Task: estimate the r2SCAN+rVV10 result for B-substituted AlN in the layered hexagonal phase, kept flat, with B at 12.5% cation-site occupancy (cell and ions relaxed to zero stress, single Al42B6N48 SQS cell).
Answer: average Bader charge of Al 2.52 e, average Bader charge of B 2.26 e and average Bader charge of N -2.49 e

Task: estimate the rev-vdW-DF2 result for Hf(OiPr)4 adsorbed on bare W(110) (molecular adsorption, coverage 0.67 nm⁻²).
Answer: shortest bond from adsorbate Hf to surface W 2.81 angstrom